{"formula": "ordered Ba0.25Sr0.75BrI", "sg": "No. 107", "xc": "optB86b-vdW", "remark": "doubtful: it includes the strain energy of another functional's geometry", "excess enthalpy over a mechanical mixture of P4/nmm BaBrI and P4/nmm SrBrI [meV atom⁻¹]": 3.969}
{"formula": "Zr3TiO8", "sg": "P-43m", "xc": "HSE06 hybrid DFT", "formation energy from the elements [eV per atom]": -3.48}
{"formula": "AlTi2SiGe", "sg": "No. 44", "xc": "r2SCAN meta-GGA", "density of states N(E) averaged over approximately E_F ± 0.2 eV [states/eV per atom]": 0.491}
{"formula": "InPtTi", "sg": "No. 194", "xc": "HSE06 hybrid DFT", "elastic modulus C33 [GPa]": 261.4, "elastic modulus C44 [GPa]": 13.25, "Hill-averaged Poisson ratio": 0.402}
{"formula": "CaCo2SiPb", "sg": "I4mm", "xc": "MACE-MPA-0 (machine-learned potential)", "bulk modulus [GPa]": 61}
{"formula": "AlBaSiN3", "sg": "No. 4", "xc": "optB88-vdW", "theoretical band-gap energy [eV]": 3.02}
{"formula": "AlCu7", "sg": "No. 187", "xc": "HSE06 hybrid DFT", "remark": "doubtful", "density of states N(E) averaged over approximately E_F ± 0.2 eV [states/eV per atom]": 0.162}
{"formula": "IrRu", "sg": "No. 187", "xc": "HISS", "density of states N(E) averaged over approximately E_F ± 0.2 eV [states/eV per atom]": 0.628, "mean Fermi velocity ⟨v_F⟩ [10⁵ m/s]": 7.439}